Calculated properties

At the DFT-HSE06 level, a neutral arsenic-site vacancy (V_As) (site 1 of 3) in Al2As3In4P3 (Pmm2, #25) (24-atom supercell) shows a theoretical max. energy gap near E_F of 0.653 eV and a theoretical HOMO-LUMO energy gap ΔE_HL of 0.000 eV.
At the rev-vdW-DF2 level, an antimony substitutional (Sb_Cr) (14-fold site) in Cr (Pm-3n, #223) (1/32 substitution) (remark: doubtful: it includes the strain energy of another functional's geometry) shows an energy of substitution of 1.4 eV.